Computed values

Pr2Ni7 (space group R-3m)
functional: r2SCAN, with independent particles
thin-film extinction coefficient (k) at λ = 193 nm: 1.98
film refractive index at 193 nm: 1.09
thickness needed to block 193 nm light to OD 3: 57 nm

half-Heusler AuBiCa
functional: r2SCAN, with independent particles
thin-film extinction coefficient (k) at λ = 193 nm: 2.24
film refractive index at 193 nm: 1.21
thickness needed to block 193 nm light to OD 3: 50 nm